HfO2 in Pca21, N on O's site next to interstitial H, charge -1, spin 1/2, on the O site with 3 Hf at a mean 2.10 Å, about C1 symmetry, nucleus: Hf with 7 O at 2.07 to 2.39 Å, 3.21 Å from the atom with the most spin by r²SCAN on HSE06 geometries (remark: this charge is never the stable one; the electron may be partly the host's own) -> spin-up minus spin-down electron count in the atom's Voronoi cell 0.216 electrons
4H-silicon carbide, oxygen in an interstitial position paired with substitutional beryllium on the silicon site (O_{i}–Be_{Si}), 4H polytype, charge -1, spin 1/2, on the quasi-cubic site of Si, about Cs symmetry, nucleus: C with 1 O at 1.36 Å and 2 Si at 1.81 Å, with the most spin by r²SCAN on HSE06 geometries -> spin-up minus spin-down electron count in the atom's Voronoi cell 0.677 electrons